First-principles data

Task: estimate the BEEF-vdW result for InBi in P4/nmm.
Answer: density of states within about 0.4 eV of the Fermi level 0.354 states/eV per atom

Task: estimate the PET-OMAD-S (machine-learned potential) result for orthorhombic NbWB in Cmcm.
Answer: lowest optical phonon at the zone centre (negative if imaginary) 133.4 cm⁻¹